Calculated properties

Crystal	Space group	System	Theory	Remark	Result
SnPb3Se4	#65	substitutional bismuth on the lead site (site 2 of 2), 16.7% Bi-doped	r2SCAN meta-GGA	doubtful	total spin magnetic moment of the cell 0.154 μB; max. atomic spin moment m_s 0.047 μB
Bi2CaO4(010)	#12	film thickness 8.8 Å	vdW-DF-C09	-	valence band maximum below the vacuum level 4.71 eV
AlCoMn2	#216	substitutional lithium on the aluminum site, site fraction 1/8	DFT (PBEsol)	doubtful	ΔE_sub 2.27 eV
Pd5Ba2B4	#12	substitutional nitrogen on the boron site (9-fold site), site fraction 1/12	SOGGA	-	density of states within about 0.4 eV of the Fermi energy 0.288 states/eV per atom
TaSi	P213	(001) surface, 7.5 Å film	PET-OMat-S (machine-learned potential)	-	surface formation energy 2.11 J/m²
Pt7Ag4	C2/m	-	DFT (PBEsol)	-	density of states within about 0.4 eV of the Fermi energy 0.769 states/eV per atom
PtCaGe	#189	-	vdW-DF2	-	density of states within about 0.2 eV of the Fermi energy 0.439 states/eV per atom
Zn2MgS2Te(100)	#44	film thickness 8.0 Å	r2SCAN meta-GGA	-	valence band maximum below the vacuum level 5.49 eV
In2Sc2Y2O	#139	-	DFT (PBEsol)	doubtful: the average over energy may be far from the value at the Fermi level itself, and can even change the other way	density of states within about 0.4 eV of the Fermi energy 0.585 states/eV per atom
Ir5Mo4Mg	#123	-	DFT (PBEsol)	-	density of states within about 0.2 eV of the Fermi energy 0.542 states/eV per atom; modulus of rigidity (Hill average) 158.1 GPa; Young's modulus (Voigt–Reuss–Hill average) 397.7 GPa; c11 569.6 GPa; c12 85.62 GPa; c13 194.3 GPa
BaPtIrGe2	I-4m2	neutral Ir vacancy, 25-atom cell, from the pure elements	r2SCAN meta-GGA	doubtful: it includes the strain energy of another functional's geometry	formation enthalpy 0.87 eV
AgScKFrCl6	#216	-	PET-MAD-S 1.6 (machine-learned potential)	-	bulk modulus 32 GPa
In3Sc3YN7	#8	substitutional tin on the indium site (site 2 of 3), site fraction 1/9	DFT (PBEsol)	-	ΔE_sub 0.81 eV
Au4Cu4Sn	I4/m	(001) surface, 8.7 Å film	DFT (PBEsol)	-	electron work function 4.80 eV
ScYLa2O6(010)	#14	film thickness 11.8 Å	r2SCAN meta-GGA	-	average nearest-neighbour interatomic distance 2.163 angstrom; vertical distance between the film's topmost and bottommost nuclei 10.67 angstrom; minimum distance between any two atoms 1.986 angstrom
CuRh4Sr2Sb3	#115	neutral rhodium vacancy (site 3 of 3), 30-site supercell	r2SCAN meta-GGA	-	density of states within about 0.4 eV of the Fermi energy 0.602 states/eV per atom